When the (11-22) facet of NbCuAg (space group P-6m2, hexagonal) is calculated with r²SCAN, the surface energy is 1.81 J/m2.
We ran r2SCAN+rVV10 on Ca2MgSn2S5 (space group R-3m, rhombohedral) and found that its bulk modulus is 65 GPa.
We ran r2SCAN+rVV10 on SrY3Si4 (space group Imm2, orthorhombic) (remark: the magnetic order is undecided) and found that its net magnetic moment is 0.07 μB/atom.
We ran r²SCAN on PbO2 (space group Pnma) and found that its density is 8.99 g/cm³, its energy above competing phases is 65 meV/atom and its cohesive energy is 3.73 eV/atom. As measured, PbO2 (P42/mnm) has a cohesive energy of 970.7 kJ/mol (standard enthalpy of atomisation at 298 K). As measured, PbO2 (β, P42/mnm) has a density of 9.375 g/cm³ (single crystal).
We ran r²SCAN on Sc4Ti4TeO16 (space group P-1, triclinic) and found that its shear modulus is 53 GPa and its Young's modulus is 139 GPa.
We ran r²SCAN on RhTi3Se6 (space group R-3, rhombohedral) and found that its shear modulus is 29 GPa and its Young's modulus is 76 GPa.
We ran r2SCAN+rVV10 on RbPt2RhSe6 (space group P-31m, trigonal) and found that its calculated band gap is 1.33 eV.
We ran r²SCAN on AuGaO2 (space group P63/mmc, hexagonal) and found that its density is 10.31 g/cm³, its energy above competing phases is 3 meV/atom and its cohesive energy is 4.32 eV/atom.
We ran the study of adsorption in HSE06 (starting from r2SCAN's structures) on the (10-110) facet of Ti5CN4 (space group R-3m, rhombohedral) and found that its adsorption energy of H by HSE06 is 0.17 eV, its adsorption energy of Cl by HSE06 is -1.57 eV and its adsorption energy of H less that of Cl by HSE06 is 1.73 eV.
When ZrGaAlSi (space group I-4m2, tetragonal) is calculated with r²SCAN, the density is 5.41 g/cm³, the energy above competing phases is 83 meV/atom, the cohesive energy is 4.65 eV/atom and the states at Fermi level is 0.42 per eV per atom.
When the (001) surface of Fe5Ni4 (space group C2/m) (slab: large) is calculated with RPBE, the adsorption energy of O by RPBE is 0.02 eV.
We ran r²SCAN on the (131) facet of HfTa3Co2 (space group Fmm2, orthorhombic) (non-spin-polarized) and found that its surface energy is 2.61 J/m2.
We ran HSE06 on ZnGaPS (space group Pmn21, orthorhombic) and found that its calculated band gap is 2.60 eV.
When Hf9PdZn3Pb (space group Cmcm, orthorhombic) is calculated with r²SCAN, the net magnetic moment is 0.00 μB/atom.
We ran the RPA on parting layers (on PBEsol's orbitals, with r2SCAN+D4's spacing and relaxation) on CdP2O6N2H6 (space group P-3, trigonal) and found that its exfoliation energy by the RPA is 12.3 meV/Å².
We ran RPBE on the (001) facet of Pd3As2Se4 (space group Pbca, orthorhombic) (slab: large) (remark: relaxed again to a volume 9% larger than its try's) and found that its adsorption energy of OH by RPBE is 1.25 eV, its adsorption energy of OOH by RPBE is 4.36 eV and its adsorption energy of OH less that of OOH by RPBE is -3.1 eV.
When TiPd12 (space group Im-3, cubic) is calculated with RPBE (remark: +0.03 eV and +0.12 eV on other faces), the adsorption energy of O by RPBE is 0.64 eV.
When the (010) facet of Cs2TeO4 (space group Pnma, orthorhombic) is calculated with r2SCAN+rVV10, the surface energy is 0.31 J/m2.
When GaAl2Sb3 (space group Cc, monoclinic) is calculated with r2SCAN+rVV10, the static permittivity that screens a point charge is 12.7.
When OsGe20Te2 (space group P-3m1, trigonal) is calculated with r2SCAN+rVV10, the density is 5.94 g/cm³ and the cohesive energy is 4.09 eV/atom.
When Sr3Hf2O7 (space group Cmc21) is calculated with r²SCAN, the density is 6.95 g/cm³, the energy above competing phases is 6 meV/atom and the cohesive energy is 6.70 eV/atom.
We ran r²SCAN on the (103) facet of La3CoGa2 (space group P4/mmm, tetragonal) and found that its work function is 3.03 eV.
When Zr3Nb3CN5 (space group P4mm, tetragonal) is calculated with r²SCAN, the shear modulus is 153 GPa and the Young's modulus is 388 GPa.
We ran r²SCAN on the (130) surface of BaLa2O4 (space group Cmcm) (remark: on (130), C next to Ba and La, H to O) and found that its energy of CH4's fragments side by side in r2SCAN is 0.56 eV.